First-principles data

Calculations on CuKH₂ in No. 12 (+2% uniaxial strain parallel to [001]) with r2SCAN yield a total (electronic + ionic) dielectric constant of 8.9. With r2SCAN, we obtain for Bi₄Zr₄Ag₃Zn in No. 107 (at the lattice parameters of Mg₃ZnZr₄Bi₄) a mean NN distance of 3.022 Å and an average distance from the Ag site to its 9 nearest neighbors of 3.082 Å. With HSE06, we obtain for HgCu₂BrCl₂I in No. 1 ((001) biaxial strain, ε = +1.6%) a longest Cl–X distance (X = first-shell neighbor) of 2.350 Å and an ε_⊥ (normal to the (001) plane) of -2.029 %. Calculations on YLaGeSe in No. 160 with PET-MAD-S 1.6 (machine-learned potential) (remark: without LO-TO splitting) yield a top zone-centre optical mode of 183 1/cm.